Simulation summary

With HSE06 ΔSCF on r2SCAN geometries, we obtain for an O atom (neighbours Ga at 1.85 Å (which has 4 O), Ga at 1.99 Å (5 O), In at 2.23 Å (6 O), In at 2.47 Å (5 O); 3.33 Å from the defect) at an O vacancy (charge +2; the missing O was bonded to 2 Ga and 1 Zn; nearest metals Zn at 2.3 Å, Ga at 2.5 Å, Ga at 2.7 Å, In at 3.3 Å and Ga at 3.8 Å) in amorphous InGaZnO4 of low density (5.24 g/cm³) (remark: not checked against measurements; a learned potential made the glass; includes a lasting rearrangement of the glass; without the cell's charged background, about 0.2 eV higher per unit of positive charge) an O 1s XPS binding energy shift vs. the mean over O atoms in the defect-free film of 0.03 eV.